First-principles data

According to HSE06 on r2SCAN+rVV10 geometries, Re-substituted 2H-MoSe₂ (P63/mmc, 4.17% of Mo replaced, N_Re = 6.7×10²⁰ cm⁻³) (non-SOC calculation, bulk layered phase, ordered array of charge-neutral dopants, undoped lattice constants from r2SCAN+rVV10) (remark: not checked against measurements) has an rms electron–defect scattering matrix element of the dopant multiplied by supercell volume Ω, for q = 0.63 Å⁻¹ at 0.01 eV from the conduction band edge of 22 eV Å³.
According to r²SCAN, heavily Sb-doped GaN (P6₃mc) at a doping level of 6.1×10²⁰ cm⁻³ (1.39% of N replaced) (periodic neutral impurities, r2SCAN lattice of the undoped host, spin-orbit coupling neglected) (remark: not checked against measurements) has an rms electron–defect scattering matrix element of the dopant multiplied by supercell volume Ω, for q = 0.40 Å⁻¹ at 0.65 eV from the conduction band edge of 49 eV Å³.